| formula | case | theory | remark | result |
|---|---|---|---|---|
| HfO2(001) (monoclinic, hydroxylated, 7.6 bridging OH/nm²) | band of the rock of CH3 bonded to Si (the highest in wavenumber of 3 such; 3 modes per cell) at the reacting site after the step O-H* + SiMe3(NMe2) → O-SiMe3* + HNMe2, 1.1 nm² cell | r2SCAN+rVV10 | such values missed their lab check in r2SCAN+rVV10; the product may have lower forms | lowest harmonic frequency in the band 827 1/cm; harmonic vibrational frequency of the band's highest mode 857 1/cm |
| clean 2×1-reconstructed Si(001) surface | band of the P-H stretch of PH2 bonded to Si (2 modes per cell) at the reacting site after the step PH3(g) → PH2* + H* (at the two atoms of one dimer (bare Si and bare C)), 2.4 nm² cell | r2SCAN+rVV10 | the product may have lower forms | lowest harmonic frequency in the band 2343 1/cm; harmonic vibrational frequency of the band's highest mode 2377 1/cm |
| diamond(111) with each topmost C atom bonded to one H atom | band of the antisymmetric deformation of CH3 bonded to Si (6 modes per cell) at the reacting site after the step C-H* + SiMe3(NMe2) → C-SiMe3* + HNMe2, 0.9 nm² cell | r2SCAN+rVV10 | the product may have lower forms | lowest harmonic frequency in the band 1444 1/cm; harmonic vibrational frequency of the band's highest mode 1470 1/cm |
| amorphous SiO2 with 4.1 OH per nm² | band of the Si-O stretch of OH bonded to Si (mixed with the motion of the slab's own bonds; 4 modes per cell) at the reacting site before the step O-H* + SiMe2(NMe2)2 → O-SiMe(NMe2)2* + CH4, 1.5 nm² cell | r2SCAN+rVV10 | such values missed their lab check in r2SCAN+rVV10; one small patch, and a learned potential made the glass | lowest harmonic frequency in the band 917 1/cm; harmonic vibrational frequency of the band's highest mode 998 1/cm; band position in the harmonic approximation with the electric vector perpendicular to the surface 992 1/cm; IR frequency in the harmonic approximation, with the E-field along the surface 952 1/cm |
| otherwise hydrogen-terminated Ge(110) surface | band of the antisymmetric Si-H stretch of SiH3 bonded to Ge (2 modes per cell) at the reacting site after the step SiH4(g) → SiH3* + H* (at two bonded surface atoms (bare Ge and bare Ge)), 1.4 nm² cell | r2SCAN+rVV10 | the product may have lower forms | lowest harmonic frequency in the band 2210 1/cm; harmonic vibrational frequency of the band's highest mode 2233 1/cm |
| bare β-Si3N4(0001) | band of the umbrella of CH3 bonded to C (mixed with the wag of CH2 bonded to C and N; 6 modes per cell) at the reacting site after the step Hf(NEtMe)4 → Hf(NEtMe)3* + NEtMe*, 1.5 nm² cell | r2SCAN+rVV10 | such values missed their lab check in r2SCAN+rVV10; the product may have lower forms | lowest harmonic frequency in the band 1366 1/cm; harmonic vibrational frequency of the band's highest mode 1395 1/cm; band position in the harmonic approximation with the electric vector perpendicular to the surface 1382 1/cm; IR frequency in the harmonic approximation, with the E-field along the surface 1375 1/cm |
| 4H-SiC(0001), with one OH on each top Si atom | band of the bend of OH bonded to Si (2 modes per cell) at the reacting site after the step O-H* + SiMe3(NMe2) → O-SiMe3* + HNMe2, 1.0 nm² cell | r2SCAN+rVV10 | an idealized termination; the product may have lower forms | lowest harmonic frequency in the band 934 1/cm; harmonic vibrational frequency of the band's highest mode 954 1/cm |
| bare AlN(10-10) | band of the antisymmetric C-H stretch of CH3 bonded to Si (the higher in wavenumber of 2 such; 2 modes per cell) at the reacting site after the step SiMe3(NMe2) → SiMe3* + NMe2*, 0.9 nm² cell | r2SCAN+rVV10 | the product may have lower forms | lowest harmonic frequency in the band 3135 1/cm; harmonic vibrational frequency of the band's highest mode 3154 1/cm |
| hydroxylated α-Al2O3(0001) slab bearing 15.3 bridging OH per square nanometer of surface | band of the bend of OH bonded to two Al (the 2nd highest in wavenumber of 3 such; 2 modes per cell) at the reacting site after the step O-H* + MoF6 → O-MoF5* + HF, 1.4 nm² cell | r2SCAN+rVV10 | such values missed their lab check in r2SCAN+rVV10; the product may have lower forms | lowest harmonic frequency in the band 853 1/cm; harmonic vibrational frequency of the band's highest mode 867 1/cm |